Computed values

compound & case & functional & remark & net per-cycle Rh growth at 200 °C [atoms/nm²] \\
\hline
thermal ALD of Rh on Rh(111) from Rh(hfac)(CO)2, then N2O & doses: 10 Pa for 2 s then 100 Pa for 10 s, with 5 s purges, hfac: hexafluoroacetylacetonate & a mean-field microkinetic model on r2SCAN+rVV10//rev-vdW-DF2 (worse than guessing on published processes) & this model missed its lab check; the model has no sink for the precursor's carbon, so any that stays limits growth; the slab's lower magnetic state isn't used; no growth of Rh, with solid C favoured; that may be false, as this functional puts deposition too far uphill; not yet steady & 0.00 \\